We ran rev-vdW-DF2 on a 2D slab of ordered GaTe0.5Se0.5 (P-3m1, No. 164) (3 layers thick) (remark: doubtful) and found that its EA is 4.42 eV.
We ran SCAN on ordered In0.6Al0.4P0.8Sb0.2(010) (Cm, No. 8) (thickness t = 8.2 Å) and found that its EA is 3.99 eV.
When ordered Cd0.5Zn0.5S(11-20) (R3m, No. 160) (thickness t = 7.9 Å) is calculated with PW91, the EA is 3.88 eV.
We ran rSCAN on ordered PbSe0.6Te0.4(110) (C2/m, No. 12) (thickness t = 8.3 Å) and found that its EA is 3.72 eV.
We ran HSE06@PBE on polar orthorhombic ZrO2(100) (thickness t = 5.3 Å) and found that its EA is 2.85 eV. When ZrO2 (phase not stated) is measured, the electron affinity is 2.5 eV.
When beta-LiAsSe2(010) (thickness t = 5.4 Å) is calculated with GGA-PBE, the EA is 4.22 eV.
When a sheet of GeSe is calculated with LDA, the EA is 3.52 eV.
We ran r2SCAN+D3(BJ) on a sheet of Ga2SeS (P63mc) (2 layers) (remark: doubtful) and found that its EA is 3.57 eV.
We ran HSE06@PBE on a sheet of BiSbSe2Te and found that its EA is 4.46 eV.
We ran GGA-PBEsol on Ga3As2Sb(11-20) (P3m1, No. 156) (thickness t = 4.1 Å) and found that its EA is 3.82 eV.
When a 2D slab of InSbSe3 is calculated with HSE (remark: doubtful), the EA is 4.94 eV.
We ran GGA-PBE on Ga3PAsSb(11-20) (P3m1, No. 156) (thickness t = 8.0 Å) and found that its EA is 3.90 eV.
When AlGa2As2Sb(100) (Imm2, No. 44) (thickness t = 8.4 Å) is calculated with GGA-PBE, the EA is 4.06 eV.
When ordered PbS0.5Se0.5(11-20) (P3m1, No. 156) (thickness t = 4.2 Å) is calculated with LDA, the EA is 3.79 eV.
When ordered CuGa0.5Al0.5O2(11-20) (P-3m1, No. 164) (thickness t = 4.4 Å) is calculated with GGA-PBEsol, the EA is 3.90 eV.
When Se substituting for Cl in a sheet of CdCl2 (1 in 24) is calculated with GGA-PBEsol (remark: doubtful), the EA is 6.82 eV.